monoclinic zirconia, nearest-neighbor Nb_Zr–Ga_Zr pair, charge +1, spin 1/2, about C1 symmetry, nucleus: Nb with 7 O at 1.93 to 2.31 Å, part of the defect, 4.1 Å from the atom with the most spin by DD-PBE0 on HSE06 geometries (remark: transition-metal guests' couplings missed their lab check; a lower, rearranged state exists) → isotropic hyperfine parameter a(⁹³Nb) 0.74 MHz, dipolar ⁹³Nb hyperfine coupling T (A∥ = A_iso + 2T) 0.34 MHz
baddeleyite-type hafnium oxide, nearest-neighbor V_O–Nb_Hf pair, charge -1, spin 1, on the O site with 4 Hf at a mean 2.20 Å, about C1 symmetry, nucleus: Nb with 6 O at 2.12 to 2.26 Å, part of the defect and with the most spin by HSE (remark: transition-metal guests' couplings missed their lab check; much of the isotropic part may be the PAW potential's error; the PAW potential put a test molecule's isotropic part far off; the orbital term is left out, and may be large) → isotropic hyperfine parameter a(⁹³Nb) -182 MHz